Simulation summary

According to r²SCAN, CdCu2GeS2Te2 (Fmm2, #42) has a mean Bader basin volume V_Bader of Cu of 15.5 Å^3, a mean Bader basin volume V_Bader of Cd of 21.6 Å^3, a mean Bader basin volume V_Bader of Ge of 17.2 Å^3, a mean Bader basin volume V_Bader of Te of 35.3 Å^3 and a mean Bader basin volume V_Bader of S of 25.5 Å^3.